beta-Ga2O3 (C2/m), C on O's site next to Fe on Ga's site, charge +1, spin 2, on the Ga site with 6 O at a mean 2.00 Å and the O site with 3 Ga at a mean 1.87 Å, about Cs symmetry, nucleus: Ga with 3 O at 1.83 to 1.90 Å and 1 C at 1.99 Å, 3.32 Å from the atom with the most spin, mean of 2 alike | PBEsol on HSE06 geometries (remark: may be spin-contaminated; the isotropic part lacks core polarization) | A<sub>iso</sub>(⁶⁹Ga): 27.3 MHz | ⁶⁹Ga anisotropic hyperfine parameter b (A∥ = a + 2b): -1.12 MHz
wurtzite GaN (#186), pair made of a boron-on-gallium substitution and a cadmium-on-gallium substitution (BGa–CdGa), charge 0, spin 1/2, about C1 symmetry, nucleus: Ga with 4 N at 1.94 to 2.00 Å, 3.28 Å from the atom with the most spin | PBEsol on HSE06 geometries (remark: the isotropic part lacks core polarization) | A<sub>iso</sub>(⁶⁹Ga): -13.5 MHz | ⁶⁹Ga anisotropic hyperfine parameter b (A∥ = a + 2b): 0.40 MHz